First-principles data

Formula & Symmetry & Method & Formation energy from the elements [eV atom⁻¹] \\
\hline
Mg3Sn2O7 & Cmc21 & r²SCAN & -2.36 \\